| crystal | system | theory | remark | result |
|---|---|---|---|---|
| indium zinc oxide (amorphous, 1 In per 3 Zn) | Zn atom (bonded to 4 O; 3.89 Å from the defect) at an O vacancy (charge +2; the missing O was bonded to 1 In and 3 Zn; nearest metals Zn at 1.7 Å, In at 2.0 Å, Zn at 2.6 Å, Zn at 3.1 Å and Zn at 3.2 Å) | HSE06 on r2SCAN geometries | such values missed their lab check; a learned potential made the glass | ⁶⁷Zn quadrupolar coupling constant C_Q 29.9 MHz |
| gaseous GaCl2(NH2) | name: amidodichlorogallium | ωB97M-V//ωB97X-D3(BJ) | - | Ga 4s weight in the excess-electron MO of the relaxed anion 34 %; Ga 4p weight in the excess-electron MO of the relaxed anion 25 %; Cl 3p weight in the excess-electron MO of the relaxed anion 22 %; N 2p weight in the excess-electron MO of the relaxed anion 5 %; fraction of the relaxed anion's excess-electron orbital outside the occupied free-atom shells 8 %; RMS orbital radius of the additional electron in the relaxed negative ion 2.0 Å |
| an isolated pair of neutral Fe and As atoms | lowest electronic state found, relative to the separate atoms | scalar-relativistic PBE0 | not checked against measurements | interaction potential at an internuclear distance of 1.2 Å 38.64 eV; interaction potential at an internuclear distance of 1.3 Å 23.77 eV; interaction potential at an internuclear distance of 1.4 Å 14.16 eV; interaction potential at an internuclear distance of 1.5 Å 8.103 eV; interaction potential at an internuclear distance of 1.6 Å 4.285 eV; interaction potential at an internuclear distance of 1.8 Å 0.185 eV |
| amorphous SiO2 with 4.1 OH per nm² | (2,4-dimethylpentadienyl)(ethylcyclopentadienyl)ruthenium adsorbed on a full inhibitor layer of acetic acid (bound by AcOH + OH* → C2H3O2* + H2O; 3.4 per nm²), 1.45 nm² cell | transition-state theory on r2SCAN+rVV10 | not checked against measurements; crowded by its periodic images; one patch of a glass that a learned potential made; the slab has a lower form; with estimated vibrations | Arrhenius activation energy of molecular desorption at 250 °C 0.63 eV; log10 of the attempt frequency for molecular desorption in s⁻¹ at 250 °C 18.9; log10 of the rate constant for non-dissociative desorption in s⁻¹ at 150 °C 11.4; log10 of the rate constant for non-dissociative desorption in s⁻¹ at 250 °C 12.8 |